Within GGA-PBEsol, a (010) film of CoFe (about 8 Å thick ({110} on the underlying cubic axes)) is found to have a lattice parameter a of 2.783 Å, a b-axis length of 3.943 Å, a mean nearest-neighbor separation of 2.379 Å and a distance between the outermost atomic planes of 6.088 Å.

Within GGA-PBEsol, Cu substituting for Zn (site 2 of 2) in CdZn3O4 (Amm2) (16.7% Cu) is found to have a lattice parameter a of 3.273 Å, a b-axis length of 7.819 Å, a unit cell dimension c of 8.335 Å, a ⟨dNN⟩ (dopant site, 4-fold coordination) of 1.996 Å and a volumetric strain based on volume per atom of -0.296 %.